Within HISS, an O vacancy with 2 N in place of 2 O beside it near the interface of amorphous ZrO2 on amorphous Al2O3 (0.1 Å into the amorphous Al2O3 from interface 1) (remark: one site in one model; involves a charge at which two N have bonded as N2 or its anion; a nearby site is lower; a lower state of another sort isn't counted; the defect moves or rebonds away from this site; includes a wider rearrangement of the stack; the same calculation in HSE06 missed its lab check) is found to have a (+2/0) charge transition level above the a-ZrO2 VBM of 3.65 eV.

oxygen vacancy near the a-ZrO2/a-SiO2 interface (1.3 Å from interface 2 in a-ZrO2, coordinated by 3 Zr) was studied in TASK (remark: one site in one model; the glass itself may hold the carrier; the defect moves or rebonds away from this site; a nearby site is lower; a lower state of another sort isn't counted; a lower structure may be missing; the same calculation in HSE06 missed its lab check), where its (+2/0) charge transition level above the a-ZrO2 VBM equals 4.06 eV.